{"compound": "Mg₂B₂₅", "space_group": "P4̄n2, tetragonal", "system": "(110)-oriented surface, MgB₂-terminated, with 2 B beneath and, on the other side, terminated by 2 B, with 2 B and 2 B beneath", "method": "r2SCAN", "γ_avg [J/m2]": 2.85, "isotropic part of the mean tensile surface stress [N/m]": -0.2}
{"compound": "Sc₅Se₇", "space_group": "C2/m, monoclinic", "system": "(010)-oriented surface, Sc₅Se₇-terminated, with Sc₅Se₇ beneath", "method": "r2SCAN", "isotropic part of the surface stress tensor (positive for tension) [N/m]": 0.7}
{"compound": "Tl₃PdSr₄", "space_group": "P4/mmm, tetragonal", "method": "r2SCAN", "volume [Å3/atom]": 31.6}
{"compound": "C₁₄H₁₆CdN₂O₆S", "space_group": "C2/c, monoclinic", "system": "(001)-oriented surface, H-terminated, with 2 O beneath", "method": "r²SCAN+rVV10", "surface energy γ [J/m2]": 0.25}
{"compound": "anatase titanium dioxide", "space_group": "I4₁/amd, tetragonal", "system": "Vac_O defect, in the growth that favours it most", "method": "r²SCAN with HSE06 band edges", "remark": "further charges may be stable", "formation energy with the Fermi level at midgap [eV]": -2.17}
{"compound": "carbon (C)", "space_group": "Fd3̄m, cubic", "system": "Ag_C defect", "method": "HSE06", "ε(2-/1-) − Ev [eV]": 4.44, "Ec − ε(2-/1-) [eV]": 0.86}
{"compound": "TiMgN₂", "space_group": "R3̄m, rhombohedral", "system": "Vac_Ti defect, in the growth that favours it most", "method": "r²SCAN with HSE06 band edges", "remark": "By its imaginary polar vibration the perfect crystal would distort at 0 K, and these numbers are for the undistorted form", "ΔEf(q = +2) with the Fermi energy at the VBM [eV]": 5.44, "ΔEf(q = +1) with the Fermi energy at the VBM [eV]": 6.36, "ΔEf(q = -4) with the Fermi energy at the VBM [eV]": 8.01}
{"compound": "La₃VO₈H₃", "space_group": "P2₁/m, monoclinic", "system": "(121̄)-oriented surface, terminated by H (out of VOH), with O, H, O₂H, O, VO (out of VOH) and La beneath", "method": "r²SCAN+U", "shift of the outer H atoms toward the vacuum, relative to the slab midplane [Å]": -0.21}
{"compound": "ZrBiO₄", "space_group": "P1̄, triclinic", "system": "(011̄)-oriented surface, O-terminated, with O and O beneath, from the bulk band edges", "method": "HSE06", "E_vac − E_CBM [eV]": 4.43}
{"compound": "SrZnF4", "space_group": "I41/a", "system": "interstitial H", "method": "DD-RSH-CAM", "ε(1-/1+) − Ev [eV]": 8.62, "Ec − ε(1-/1+) [eV]": 3.23}
{"compound": "CuLa₃GeSe₇", "space_group": "P6₃, hexagonal", "system": "Vac_Cu defect", "method": "HSE06", "remark": "further charges may be stable", "ε(0/1+) − Ev [eV]": 0.12, "Ec − ε(0/1+) [eV]": 2.03, "ε(1-/0) − Ev [eV]": 0.17, "Ec − ε(1-/0) [eV]": 1.97}
{"compound": "Y₂CBr₂", "space_group": "P3̄m1, trigonal", "method": "r²SCAN+rVV10", "exfoliation energy per unit area [meV Å⁻²]": 14.8, "exfoliation energy [meV atom⁻¹]": 36, "exfoliation energy for a more favorable stacking order [meV Å⁻²]": 15.0, "ionisation energy I of the free-standing layer [eV]": 5.88}
{"compound": "MoWS₄", "space_group": "P6̄m2, hexagonal", "system": "Vac_W defect", "method": "HSE06", "ε(1-/0) − Ev [eV]": 0.42, "Ec − ε(1-/0) [eV]": 0.94, "ε(2-/1-) − Ev [eV]": 1.09, "Ec − ε(2-/1-) [eV]": 0.28}
{"compound": "α-alumina", "system": "Cl_O-C_Al associate", "method": "r2SCAN", "remark": "C_Al–Cl_O can rearrange into a lower defect", "ε(1+/2+) − Ev [eV]": 3.09, "ε(0/1+) − Ev [eV]": 3.85}
{"compound": "vanadyl molybdate (VMoO₅)", "space_group": "P4/n, tetragonal", "system": "(201)-oriented surface, O-terminated, with O (out of VO₂), VO (out of VO₂) and O beneath", "method": "r²SCAN+rVV10", "surface energy γ [J/m2]": 0.81}
{"compound": "trivanadium tetrasulfide (V₃S₄)", "space_group": "P6₃/m, hexagonal", "system": "(101̄0)-oriented surface, V-terminated, with S beneath", "method": "r2SCAN", "vacuum work function [eV]": 4.10}
{"compound": "Zn₂HgS₃", "space_group": "Fdd2, orthorhombic", "system": "(010)-oriented surface, HgZnS₂-terminated, with S beneath, from the bulk band edges", "method": "r2SCAN", "IP [eV]": 6.16}
{"compound": "α-quartz SiO2", "space_group": "P3221", "system": "Ga on Si's site next to interstitial Na", "method": "PBE0", "pair binding energy for (Ga_Si–Naᵢ)¹⁺ formed from Ga_Si⁰ + Naᵢ¹⁺ (> 0 is attractive) [eV]": 0.37, "pair binding energy for (Ga_Si–Naᵢ)⁰ formed from Ga_Si¹⁻ + Naᵢ¹⁺ (> 0 is attractive) [eV]": 1.24}
{"compound": "AlNb₂C MAX phase", "system": "(101̄0)-oriented surface, terminated by 2 C, with Nb₂Al beneath", "method": "r2SCAN", "vacuum work function [eV]": 5.04}
{"compound": "U₂SbN₂", "space_group": "I4/mmm, tetragonal", "system": "(103)-oriented surface, N-terminated, with U₂Sb beneath", "method": "r2SCAN", "on-site magnetic moment μ of the outermost U atoms [Bohr magnetons]": 1.40}
{"compound": "K2CoCl4", "space_group": "P21/c", "system": "(001) surface, ending in K over Cl", "method": "r²SCAN+U+rVV10", "shift of the outer K atoms toward the vacuum, relative to the slab midplane [Å]": -0.46}
{"compound": "wurtzite AlN", "space_group": "P63mc", "system": "Hf on Al's site next to Y on Al's site", "method": "PBE0", "pair binding energy for (Hf_Al–Y_Al)¹⁺ formed from Hf_Al¹⁺ + Y_Al⁰ (> 0 is attractive) [eV]": 0.00, "pair binding energy for (Hf_Al–Y_Al)⁰ formed from Hf_Al⁰ + Y_Al⁰ (> 0 is attractive) [eV]": 0.41, "pair binding energy for (Hf_Al–Y_Al)¹⁻ formed from Hf_Al¹⁻ + Y_Al⁰ (> 0 is attractive) [eV]": 0.68}
{"compound": "Ca2MgAs2", "space_group": "Cmc21", "system": "As vacancy, site 4a at 0 0.18 0.75, in the growth that favours it most", "method": "r²SCAN+rVV10 with HSE06 band edges", "formation energy with the Fermi level at midgap [eV]": 0.87}
{"compound": "Ir₂SrP₂", "space_group": "P3₂21, trigonal", "system": "(101̄1)-oriented surface, SrIr-terminated, with P beneath", "method": "r2SCAN", "vacuum work function [eV]": 3.25}